melt-quenched amorphous InGaZnO4 (quench rate 3 K/ps), In atom (with a share of the trapped electrons; neighbours O at 2.11, 2.12, 2.22 and 2.41 Å; nearest metal In at 2.88 Å; 4.34 Å from the defect) at interstitial H (charge -1; as a hydroxyl; nearest metals Ga at 2.5 Å, Zn at 2.5 Å, In at 2.6 Å, In at 2.6 Å and Zn at 3.3 Å) / DFT (r2SCAN) (remark: a learned potential made the glass; it may ionize in a larger cell; metals trap two of the electrons, and in HSE06 such forms are almost never as stable as charge +1) / gain of s electrons in the atom's sphere (relative to the same atom without the defect): 0.16